First-principles data

r2SCAN+rVV10 gives Ba4P2O (Cmce) a ΔHf of -1.72 eV atom⁻¹. r2SCAN gives YPd2Si2 (I4/mmm) a net magnetic moment μ of 0.00 Bohr magnetons per atom. r2SCAN+rVV10 gives Sc4GeTe4 (P41) a calculated density of 5.31 g/cm^3, a signed distance to the hull of all other phases (positive above) of 6 meV atom⁻¹, a cohesive energy of the solid of 4.77 eV atom⁻¹ and a density of states at the Fermi level of 0.08 per eV per atom. a model fitted to full electron-phonon transport (PBEsol, on bands fitted to HSE06's, with spin-orbit coupling) gives ordered Mg0.25Cd0.75Se (P-43m) a highest direction-averaged hole power factor (PF), modeled by a fit to full matrix elements of 7.9 μW/(cm K²). r2SCAN+rVV10 predicts that a Bi3AsTe6(001) slab (Pm) has a specific surface energy of 0.16 J m-2. r2SCAN predicts that LaGdO2 (R-3m) has a calculated density of 8.55 g/cm^3, a signed distance to the hull of all other phases (positive above) of 32 meV atom⁻¹, a cohesive energy of the solid of 6.47 eV atom⁻¹ and a density of states at the Fermi level of 0.29 per eV per atom. r2SCAN+U gives CrF3 (R-3c) a calculated density of 3.90 g/cm^3 and a signed distance to the hull of all other phases (positive above) of -209 meV atom⁻¹. When it is measured, the density is 3.8 g/cm³ (288 to 298 K). r2SCAN gives Au2Cd3 (P-3m1) (wavelength: 248, thickness: 10) a b* (yellowness/blueness) of -2, a C* (CIE L*C*h) of 2, a solar absorptance αs (flat surface) of 26 %, a visible light transmission (VLT) at 10 nm film thickness of 24 %, a photon-energy span of the hyperbolic band of 0.00 eV and an absolute reflectance anisotropy between polarizations at 248 nm of 2 points. AMSET without the carriers' screening of phonons (r2SCAN's bands fitted to HSE06's, with spin-orbit coupling) predicts that LiZn2InTe4 (I-42m) has a relative contribution of polar optical phonons to hole scattering in the pure crystal at 600 K of 94 %, an AMSET peak σS² along the most favorable axis divided by σS² along the least favorable axis at equal p-type doping and 600 K of 1.0, a doping-optimised p-type AMSET power factor along the most favourable axis at 600 K of 12.5 μW/(cm K²), an AMSET electrical conductivity at 600 K for a hole concentration of 10¹⁹ cm⁻³ of 39 S/cm and a hole mobility at p = 10¹⁹ cm⁻³ and 600 K (AMSET) of 24 cm²/Vs. r2SCAN+rVV10 gives SnB4S7 (Pmn2_1) a shear modulus G of 56 GPa and a modulus of elasticity of 129 GPa. r2SCANh gives Bi2MgTiO6 (R3) (remark: without LO-TO splitting) a maximum zone-center phonon frequency (no LO-TO splitting) of 721 cm-1. r2SCAN predicts that a Zr4Ir(210) slab (I4/m) has a specific surface energy of 1.74 J m-2. r2SCAN gives CaGa2O4 (P2_1/m) a net magnetic moment μ of 0.00 Bohr magnetons per atom. r2SCAN gives IrCu3 (Pnma) a net magnetic moment μ of 0.00 Bohr magnetons per atom. r2SCAN gives a DyCu4Zn2(001) slab (I4/mmm) an electron work function of 4.00 eV. r2SCAN predicts that an orthorhombic CaHfO3(100) slab (Pnma) has a specific surface energy of 1.50 J m-2. r2SCAN+rVV10 gives Bi3ScO6 (R-3) (remark: with a line 99% as strong at 307 cm⁻¹) a strongest IR peak position of 140 cm-1. r2SCAN predicts that ordered CuAlTe0.5S1.5 (C2) has an incompressibility of 77 GPa. r2SCAN+rVV10 gives an AgSb3(10-14) slab (R-3m) an electron work function of 4.27 eV. r2SCAN gives Th2AlH4 (I4/mcm) an incompressibility of 101 GPa. r2SCAN gives GaSiO3 (P-31m) a phononic thermal conductivity κph parallel to the crystallographic a axis at 300 K from the BTE at the r2SCAN level of 49.65 W/(m·K), a κL along b at 300 K (r2SCAN, phonon BTE) of 49.65 W/(m·K), a lattice thermal conductivity along [001] at 300 K obtained by solving the BTE with r2SCAN force constants of 29.91 W/(m·K), a cutoff MFP giving half of the total lattice thermal conductivity at 300 K by the BTE with the r2SCAN meta-GGA of 293.9 nm, a direction-averaged phonon thermal conductivity of the isotopically pure crystal at 300 K from the Boltzmann transport equation with r2SCAN of 43.65 W/(m·K) and a four-phonon scattering rate of heat-carrying phonons normalized to their total rate at 300 K (Boltzmann equation, r2SCAN functional) of 2.3 %. r2SCAN predicts that TaMoN (P4/nmm) has a shear modulus G of 182.4 GPa and a modulus of elasticity of 461 GPa. r2SCAN+rVV10 predicts that RbLuCdTe3 (Cmcm) has an incompressibility of 23 GPa. r2SCAN+rVV10 gives CdInSbTe (Pmn2_1) an atomic volume of 34.6 Å^3/atom. r2SCAN+rVV10 gives a CsLi2BS3(010) slab (Pnma) a specific surface energy of 0.36 J m-2. derived from the Bethe-Salpeter equation (on r2SCAN's bands, from G0W0's gap), with any spin-orbit correction gives γ-MgH2 a first bright exciton energy with spin-orbit correction of 6.16 eV. r2SCAN predicts that Zr5Al3N (P6_3/mcm) has an incompressibility of 120 GPa. HSE06 predicts that Y3TaO7 (C2221) has a ΔHf of -3.56 eV atom⁻¹. r2SCAN+rVV10 predicts that Mg3SeS2 (Cc) has a shear modulus G of 19 GPa and a modulus of elasticity of 52 GPa. r2SCAN predicts that TlBa5I4 (I4/m) has an incompressibility of 20 GPa. HSE06 with spin-orbit coupling where it matters, at 300 K gives MgCd2O3 (P-3m1) (carriers: holes) a hole density-of-states effective mass (HSE06) of 7.29 m₀. r2SCAN+rVV10 gives Ca2ZnSe3 (Cc) a calculated density of 4.11 g/cm^3, a signed distance to the hull of all other phases (positive above) of 131 meV atom⁻¹ and a cohesive energy of the solid of 4.07 eV atom⁻¹.